{"compound": "tetragonal Ni-Cu compound NiCu2(001) slab", "space_group": "I4/mmm", "system": "21.1 Å film", "method": "DFT-PBEsol", "remark": "doubtful", "density of electronic states g(E) within roughly 0.2 eV on either side of the Fermi level [states/eV per atom]": 0.675}
{"compound": "HfWC (hafnium tungsten carbide)", "system": "film, in (11-20) orientation,, about 8 Å thick, with Ta for the outermost Hf", "method": "rev-vdW-DF2", "density of electronic states g(E) within roughly 0.2 eV on either side of the Fermi level [states/eV per atom]": 0.568}
{"compound": "monoclinic NbWMoS6 (niobium tungsten molybdenum sulfide)", "space_group": "Cm", "system": "2D sheet, 1 layer", "method": "rev-vdW-DF2", "density of electronic states g(E) within roughly 0.2 eV on either side of the Fermi level [states/eV per atom]": 0.340}
{"compound": "monoclinic SbVS4", "space_group": "P2/m", "system": "2D sheet, 1 layer", "method": "rVV10", "remark": "doubtful", "density of electronic states g(E) within roughly 0.2 eV on either side of the Fermi level [states/eV per atom]": 0.357}
{"compound": "hexagonal ZrWC2 (zirconium tungsten carbide)", "space_group": "P-6m2", "system": "(11-20) face, 6.1 Å film", "method": "DFT-PBEsol", "remark": "doubtful", "density of electronic states g(E) within roughly 0.2 eV on either side of the Fermi level [states/eV per atom]": 0.379}
{"compound": "δ′-dititanium nitride", "space_group": "I41/amd", "method": "DFT-PBE", "density of electronic states g(E) within roughly 0.2 eV on either side of the Fermi level [states/eV per atom]": 0.442}
{"compound": "diniobium carbide", "system": "film, in (10-10) orientation,, about 8 Å thick, with V for the outermost Nb", "method": "RPBE", "density of electronic states g(E) within roughly 0.2 eV on either side of the Fermi level [states/eV per atom]": 0.742, "near-E_F spin polarization [%]": 17.59, "maximum local spin moment [Bohr magnetons]": 1.303}
{"compound": "tetragonal SrYCoO4 (strontium yttrium cobalt oxide)", "space_group": "I4mm", "system": "(100) face, 9.2 Å film", "method": "DFT-PBEsol", "density of electronic states g(E) within roughly 0.2 eV on either side of the Fermi level [states/eV per atom]": 0.419}
{"compound": "tetragonal NbSiAs(100) slab", "space_group": "P4/nmm", "system": "6.9 Å film", "method": "r²SCAN+D3(BJ)-ATM", "density of electronic states g(E) within roughly 0.2 eV on either side of the Fermi level [states/eV per atom]": 0.502}
{"compound": "monoclinic Co-Al compound Co2Al5", "space_group": "C2/m", "method": "DFT-r2SCAN", "density of electronic states g(E) within roughly 0.2 eV on either side of the Fermi level [states/eV per atom]": 0.378}
{"compound": "tetragonal palladium monosilicide", "space_group": "P4/nmm", "method": "DFT (LDA)", "density of electronic states g(E) within roughly 0.2 eV on either side of the Fermi level [states/eV per atom]": 0.248, "mean Fermi velocity ⟨v_F⟩ [10⁵ m/s]": 7.121}
{"compound": "hexagonal ScAuGe (scandium gold germanide)", "space_group": "P63mc", "system": "(11-20) face, 6.5 Å film", "method": "rev-vdW-DF2", "density of electronic states g(E) within roughly 0.2 eV on either side of the Fermi level [states/eV per atom]": 0.771}
{"compound": "monoclinic MoSeTe", "space_group": "P21/m", "system": "2D sheet, 3 layers", "method": "r²SCAN+D3(BJ)", "density of electronic states g(E) within roughly 0.2 eV on either side of the Fermi level [states/eV per atom]": 0.303}
{"compound": "3R-NbS2", "space_group": "R3m", "system": "sheet, 3 layers", "method": "DFT-PBEsol", "density of electronic states g(E) within roughly 0.2 eV on either side of the Fermi level [states/eV per atom]": 0.839}
{"compound": "tetragonal PdNiGe (palladium nickel germanide)", "space_group": "P4/nmm", "system": "(100) face, 7.3 Å film", "method": "DFT-PBE", "density of electronic states g(E) within roughly 0.2 eV on either side of the Fermi level [states/eV per atom]": 0.466}
{"compound": "trigonal PtSTe(11-20) slab", "space_group": "P3m1", "system": "7.7 Å film", "method": "DFT-PBEsol", "density of electronic states g(E) within roughly 0.2 eV on either side of the Fermi level [states/eV per atom]": 0.724}